According to HSE06 hybrid DFT, AgBS2 [C2/c] (remark: doubtful: it relaxed to a cell whose proportions differ from the given one's by over 8%) has a theoretical min. direct gap of 3.323 eV. According to MS2, Sr3Nb2O8 [R-3m] has an atomic volume of 15.6 Å^3/atom. At the HSE06 hybrid DFT level, La₆CO₅(010) [C2/m] (film 16.4 angstroms in thickness) shows a density of states N(E) averaged over approximately EF ± 0.2 eV of 0.392 states/eV per atom. According to Stillinger-Weber (force field), Hg6SeSTe4 [Cm] has an isotropic aggregate VS of 1.400 km/s and a Debye temperature derived from elastic moduli of 149.0 K. At the rVV10 level, the (10-10) surface of Rb2CdSnCl6 [R-3] (8.7 Å film) shows an E_vac − E_CBM of 3.69 eV. At the DFT-LDA level, SnZnAsSb(010) [Cc] (film 4.3 angstroms in thickness) shows an E_vac − E_CBM of 4.32 eV. According to r2SCAN meta-GGA, V₅Nb₅TiTa [P2/m] has an average distance from Ta to its 14 nearest neighbors of 2.958 Å and an average distance from Ti to its 14 nearest neighbors of 2.904 Å. At the DFT-LDA level, In₄ZnCa₅(110) [P4/mmm] (film 5.3 angstroms in thickness) (remark: doubtful: it includes the strain energy of another functional's geometry) shows a γ_surf of 0.87 J/m2. At the GGA-PBEsol level, Ga₄Ir₂Sr₃ [C2/m] shows a Debye temperature derived from elastic moduli of 207.2 K. At the vdW-DF-cx level, NiIr₃(110) [P4/mmm] (film 3.8 angstroms in thickness) shows a density of states N(E) averaged over approximately EF ± 0.2 eV of 1.891 states/eV per atom. According to r2SCAN+D3(BJ), Pd₃Sc₂Y(110) [P4/mmm] (film 9.4 angstroms in thickness) has an E_vac − EF of 3.37 eV. At the HSE06 hybrid DFT level, the (101) surface of YScAs [P4/nmm] (14.4 Å film) shows a theoretical energy band gap of 0.00 eV.